According to DFT-PBEsol, Al2AsP (P3m1) (on the lattice of Ga2AsP) has a mean distance to the nearest neighbour of 2.388 Å and a mean distance from the Al site to its 4 nearest neighbours of 2.403 Å.

At the PET-OMat-S (machine-learned potential) level, orthorhombic Ca$_{2}$CuGe (Amm2) shows a shear modulus (Hill average) of 19.79 GPa, a Young's modulus (Hill average) of 51.15 GPa, a Poisson's ratio (Hill average) of 0.292, a longitudinal speed of sound in a polycrystal of 4.327 km/s, a transverse speed of sound in a polycrystal of 2.345 km/s and an elastic Debye temperature of 266.6 K.

According to DFT-r2SCAN, monoclinic Ge₅SSeTe₃ (Cm, monoclinic) has a hole mass (harmonic mean over directions) of 0.259 m_e.

According to DFT-PBEsol, trigonal LiCaGaAs$_{2}$ (P3m1) (-3.6% biaxial strain in the (0001) plane) (remark: without LO-TO splitting) has a top optical phonon of 425 cm⁻¹.

According to CHGNet 0.3.0 (machine-learned potential), NiAs-type NbS (+1% biaxial strain in the (0001) plane) has an energy relative to the unstrained cell of 1.701 meV/atom and a mean in-plane stress, positive in tension of 1.386 GPa.

At the DFT-r2SCAN level, tetragonal Pt$_{3}$P (I$\bar{4}$) shows a volume of 15 Å³ per atom.

According to HSE06@PBE, monoclinic Ge$_{3}$Sn$_{2}$SiN$_{8}$ (Pm) (+2% uniaxial strain along [100]) has a calculated band gap of 2.7 eV.

At the DFT-PBEsol level, cubic Ge$_{3}$As$_{4}$ (P$\bar{4}$3m) shows a shear modulus (Hill average) of 31.56 GPa, a Young's modulus (Hill average) of 79.73 GPa, an elastic constant C11 of 87.66 GPa, an elastic constant C12 of 40.42 GPa, an elastic constant C44 of 38.31 GPa and a Poisson's ratio (Hill average) of 0.263.

According to DFT-PBE, Ba3ZrTi2O9 (P-3m1) has a hole mass (harmonic mean over directions) of 1.161 m_e.

At the RPBE+D3 level, monoclinic InAuS$_{3}$ (C2/c) (+2.4% biaxial strain in the (100) plane) shows a mean electron mass of 0.74 electron masses.

At the rev-vdW-DF2 level, ZrTiS3Se (P3m1) (-1% uniaxial strain along [11-20]) shows a volume of 21 Å³ per atom.

At the DFT-PBE level, hexagonal TiOsP (P$\bar{6}$2m) (-3% biaxial strain in the (10-10) plane) (remark: doubtful: the average over energy may be far from the value at the Fermi level itself, and can even change the other way) shows a density of states within about 0.2 eV of the Fermi level of 0.706 states/eV per atom.